* ordered NiGe$_{0.25}$Si$_{0.75}$ (R3, #146), (0001) in-plane biaxial strain of +3%: PBEsol (remark: doubtful) near-Fermi-level density of states (DOS, window half-width ≈ 0.2 eV) 0.364 states/eV per atom
* Bi1 O3 Ru1 (R3c, #161), uniaxially strained by -3% along [0001]: PBEsol near-Fermi-level density of states (DOS, window half-width ≈ 0.2 eV) 0.580 states/eV per atom, energy relative to the unstrained structure 6.344 meV atom⁻¹, uniaxial tensile stress (negative in compression) -5.845 GPa
* As1 Cu1 O2 (P4mm, #99): PBE near-Fermi-level density of states (DOS, window half-width ≈ 0.2 eV) 0.276 states/eV per atom, avg. Fermi velocity v$_{F}$ 5.835 10⁵ m/s
* Nb1 S2 Se2 Sn1 (Cm, #8), shear strain of +1.8% between the [010] and [100] directions: LDA near-Fermi-level density of states (DOS, window half-width ≈ 0.2 eV) 0.351 states/eV per atom, energy relative to the unstrained structure 0.296 meV atom⁻¹, shear stress 0.462 GPa
* Fe2AuGa (P4/mmm), on the lattice of Re2AuGa: revPBE near-Fermi-level density of states (DOS, window half-width ≈ 0.2 eV) 1.064 states/eV per atom, avg. Fermi velocity v$_{F}$ 2.563 10⁵ m/s, electron spin polarization in an energy window around E$_{F}$ -66.04 %, maximum local spin moment 2.663 μB
* Co4 Mn5 V1 (P4/mmm, #123): revPBE (remark: doubtful) near-Fermi-level density of states (DOS, window half-width ≈ 0.2 eV) 0.875 states/eV per atom, electron spin polarization in an energy window around E$_{F}$ 64.78 %, maximum local spin moment 2.787 μB
* ordered PdGe$_{0.4}$Si$_{0.6}$ (C2/m, #12), at 2 GPa: r2SCAN+SOC (remark: doubtful: the average over energy may be far from the value at the Fermi level itself, and can even change the other way) near-Fermi-level density of states (DOS, window half-width ≈ 0.2 eV) 0.304 states/eV per atom
* Pb2TiVO6 (P4/mmm): PBE near-Fermi-level density of states (DOS, window half-width ≈ 0.2 eV) 0.215 states/eV per atom, electron spin polarization in an energy window around E$_{F}$ 88.58 %, maximum local spin moment 0.924 μB